## AcGaN (R-3m)
r2SCAN results
B_0: 87 GPa

## Er₃TlTe₂ (C2/m, No. 12)
r²SCAN+rVV10 results
B_0: 61 GPa

## AlGeO3 (P-31m)
r2SCAN results
B_0: 146 GPa

## Sc₄AsS₃ (Cmmm, No. 65)
r2SCAN results
B_0: 101 GPa

## gamma-SeO₂
r²SCAN+rVV10 results
B_0: 31 GPa

## TiAgF₆ (P1̄, No. 2)
r²SCAN+U results
B_0: 20 GPa

## ZnMn₆GeN₂ (P4/mmm, No. 123)
r2SCAN results
B_0: 109 GPa

## tetragonal VPrO₄ (I4₁/amd, No. 141)
r²SCAN+rVV10 results
B_0: 129 GPa